Q: What does PBEsol give for Sn at the As position (site 3 of 3) in Y₂CoNi₃As₄ [C222] (1 out of 12) (remark: doubtful: it relaxed to a cell whose proportions differ from the given one's by over 8%)?
A: The mean density of states in a window of roughly ±0.4 eV centred on EF is 0.549 states/eV per atom, the spin polarization around the Fermi energy is -11.47 %, the total spin moment ms of the cell is 1.547 μB and the maximum site-projected spin moment is 0.560 μB.

Q: What does HSE06 give for TaNiAl₆ [C2]?
A: The mean density of states in a window of roughly ±0.4 eV centred on EF is 0.243 states/eV per atom.

Q: What does PBEsol give for a neutral He interstitial in FeTeSe [P2/m] (24-atom cell)?
A: The mean density of states in a window of roughly ±0.4 eV centred on EF is 0.414 states/eV per atom.

Q: What does PBEsol give for Br at the Te position in Y₁₀In₃Te₃ [P-62m] (1 out of 6)?
A: The mean density of states in a window of roughly ±0.4 eV centred on EF is 0.810 states/eV per atom.

Q: What does OFR2 give for V₁₀Co [C2/m]?
A: The mean density of states in a window of roughly ±0.4 eV centred on EF is 1.278 states/eV per atom.

Q: What does HSEsol give for Nb4SnC2S [P-6m2]?
A: The mean density of states in a window of roughly ±0.4 eV centred on EF is 0.362 states/eV per atom.

Task: estimate the HSE06 result for Ag at the In position (site 1 of 2) in Au₄In₃Sb [I4/mmm] (1 out of 12) (remark: doubtful).
Answer: mean density of states in a window of roughly ±0.4 eV centred on EF 0.280 states/eV per atom

Q: What does r2SCAN give for a neutral Fe vacancy (next to 8 Co) in Fe3Co4 [R-3m] (28-atom cell)?
A: The mean density of states in a window of roughly ±0.4 eV centred on EF is 0.516 states/eV per atom, the spin polarization around the Fermi energy is -49.23 %, the total spin moment ms of the cell is 59.55 μB and the maximum site-projected spin moment is 2.920 μB.

Q: What does r2SCAN+D3(BJ) give for S at the Br position in ScIBr [P2₁/m] (1 out of 8)?
A: The mean density of states in a window of roughly ±0.4 eV centred on EF is 0.676 states/eV per atom.

Task: estimate the PBEsol result for a neutral Al-on-Ti antisite defect (next to 4 Al, 6 Nb and 4 Ti) in Ti₃Nb₂Al₂ [R-3m] (28 atoms/cell).
Answer: mean density of states in a window of roughly ±0.4 eV centred on EF 0.978 states/eV per atom

Q: What does optB88-vdW give for a neutral Ta monovacancy in TaIrCu₄ [F-43m] (24 atoms/cell)?
A: The mean density of states in a window of roughly ±0.4 eV centred on EF is 0.551 states/eV per atom.

Q: What does HSEsol give for a neutral Y monovacancy (next to 8 Mg and 6 Y) in Mg₂Y₃Sc [P4/mmm] (54 atoms/cell)?
A: The mean density of states in a window of roughly ±0.4 eV centred on EF is 1.009 states/eV per atom.